Simulation summary

Task: estimate the vdW-DF result for monoclinic Hf3Ti2S4Se6 (Cm, No. 8) (remark: doubtful: it includes the strain energy of another functional's geometry).
Answer: energy of formation -1.45 eV per atom